Calculated properties

Formula  Symmetry  Case  Functional  Static permittivity
Mg2ZnO3  P-3m1  +0.5% biaxial strain in the (11-20) plane  DFT (PBEsol)  14.3